First-principles data

An O atom (neighbours Zn at 1.85 Å (which has 3 O), In at 2.06 Å (5 O), In at 2.15 Å (5 O); 3.59 Å from the defect) at an O vacancy holding one H (charge 0; as H on metal; the missing O was bonded to 2 In and 1 Zn; nearest metals In at 1.6 Å, Zn at 2.4 Å, In at 2.4 Å, Ga at 3.0 Å and In at 3.7 Å) in amorphous InGaZnO4 of low density (4.75 g/cm³) was studied in HSE06 on r2SCAN geometries (remark: not checked against measurements; a learned potential made the glass; it may ionize in a larger cell; this form is never the stable one in HSE06), where its one-third of the trace of the ¹⁷O hyperfine tensor equals -57.9 MHz, its ¹⁷O hyperfine principal value (smallest in magnitude) equals -45.9 MHz, its ¹⁷O hyperfine coupling A_yy (intermediate-magnitude principal value) equals -46.5 MHz and its ¹⁷O hyperfine principal value (largest in magnitude) equals -81.3 MHz.

Within DFT-r2SCAN, an O atom (neighbours Ga at 1.80 Å (which has 3 O), Zn at 1.98 Å (5 O), Zn at 1.98 Å (5 O); 2.04 Å from the defect) at an O vacancy with one H 3.6 Å away (charge 0; as H on metal; the missing O was bonded to 2 Ga and 1 Zn; the metals nearest to the vacant site are Ga at 1.6 Å, Ga at 1.8 Å, Zn at 2.1 Å, Ga at 3.2 Å and Ga at 3.3 Å) in a-Ga-Zn-O (cation ratio Ga:Zn = 2:1) (remark: not checked against measurements; a learned potential made the glass; this form is never the stable one in HSE06) is found to have a one-third of the trace of the ¹⁷O hyperfine tensor of -26.5 MHz, a ¹⁷O hyperfine principal value (smallest in magnitude) of -12.5 MHz, a ¹⁷O hyperfine coupling A_yy (intermediate-magnitude principal value) of -12.6 MHz and a ¹⁷O hyperfine principal value (largest in magnitude) of -54.5 MHz.

Within LAK on r2SCAN geometries, an O atom (neighbours Ga at 1.82 Å (which has 4 O), Ga at 1.83 Å (3 O), In at 2.22 Å (6 O); 4.03 Å from the defect) at an O vacancy holding one H (charge 0; as H on metal; the missing O was bonded to 3 In; nearest metals In at 2.0 Å, In at 2.1 Å, Ga at 2.4 Å, In at 2.6 Å and Ga at 3.1 Å) in amorphous 2:3:1 indium-gallium-zinc oxide (remark: not checked against measurements; a learned potential made the glass; it may ionize in a larger cell; this form is never the stable one in HSE06) is found to have a one-third of the trace of the ¹⁷O hyperfine tensor of -49.5 MHz, a ¹⁷O hyperfine principal value (smallest in magnitude) of -37.2 MHz, a ¹⁷O hyperfine coupling A_yy (intermediate-magnitude principal value) of -37.3 MHz and a ¹⁷O hyperfine principal value (largest in magnitude) of -74.2 MHz.

Within LAK on r2SCAN geometries, an O atom (neighbours Zn at 1.98 Å (which has 4 O), Zn at 2.03 Å (4 O), In at 2.11 Å (3 O), In at 2.34 Å (5 O); 3.35 Å from the defect) at an O vacancy with one H 2.7 Å away (charge 0; as H on metal; the missing O was bonded to 1 In and 2 Zn; the metals nearest to the vacant site are In at 1.7 Å, Zn at 2.2 Å, Zn at 2.5 Å, Zn at 2.6 Å and Zn at 3.1 Å) in a-In-Zn-O (cation ratio In:Zn = 1:5) (remark: not checked against measurements; a learned potential made the glass; this form is never the stable one in HSE06) is found to have a one-third of the trace of the ¹⁷O hyperfine tensor of -23.1 MHz, a ¹⁷O hyperfine principal value (smallest in magnitude) of -12.7 MHz, a ¹⁷O hyperfine coupling A_yy (intermediate-magnitude principal value) of -13.2 MHz and a ¹⁷O hyperfine principal value (largest in magnitude) of -43.3 MHz.